Simulation summary

Sr₆IrRhC₆P₄N₂ (Pm, No. 6) by PET-OMat-S (machine-learned potential) → incompressibility 31 GPa
Hg₂Zn₃Se₄Te (R3m, No. 160) by PBEsol → incompressibility 55 GPa
Rb₃As₂ (C2/c, No. 15) by PBEsol → incompressibility 16 GPa
Ni₃AuZn₂ (P4/mmm, No. 123) by PET-OMat-S (machine-learned potential) → incompressibility 153 GPa
Pt2Cu5 (C2/c) by MEAM (force field) → incompressibility 163 GPa
FeNb₂O₆ (C2/m, No. 12) by SevenNet-0 (machine-learned potential) → incompressibility 112 GPa
ZrPd5Ag2 (I4/mmm) by PET-MAD-S 1.6 (machine-learned potential) → incompressibility 129 GPa
InGaSe₂ (P4/mmm, No. 123) by PBEsol → incompressibility 62 GPa
CuAuAl2Se4 (I-4) by HSE06 → incompressibility 66 GPa
YAgSSe (P2₁, No. 4) by r2SCAN → incompressibility 65 GPa
CoPt₄Ni₂Cu (P4mm, No. 99) by PET-OMat-S (machine-learned potential) → incompressibility 196 GPa
Ca₂BiF (P4/nmm, No. 129) by PBEsol → incompressibility 47 GPa
V₄Al₅ (I4/mmm, No. 139) by r2SCAN → incompressibility 145 GPa
Ga₃B₄P₇ (I-4m2, No. 119) by PET-OMat-S (machine-learned potential) → incompressibility 114 GPa
Y4AsP2Sb (Cmmm) by PET-MAD-S 1.6 (machine-learned potential) → incompressibility 74 GPa
ZrTaSn₂Se₈ (P2/m, No. 10) by rVV10 → incompressibility 34 GPa
TaW₃ (Immm, No. 71) by EAM (force field) → incompressibility 274 GPa
Hg₂Zn₂S₃Te (P3m1, No. 156) by Stillinger-Weber (force field) → incompressibility 85 GPa
HfZr₃SiC₂ (Cmcm, No. 63) by PBEsol → incompressibility 175 GPa
Sc₄TiIn₅ (P4/mmm, No. 123) by PBEsol → incompressibility 80 GPa
MoGaO₃ (C2/c, No. 15) by PET-OMat-S (machine-learned potential) (remark: not the ground state) → incompressibility 136 GPa
Sr₄ZnIn (P4/mmm, No. 123) by SevenNet-0 (machine-learned potential) → incompressibility 16 GPa
Nb₂PtAl₃ (P6₃/mmc, No. 194) by MACE-MPA-0 (machine-learned potential) → incompressibility 171 GPa
Ta₂MoMnRu₂ (I4mm, No. 107) by PBEsol → incompressibility 268 GPa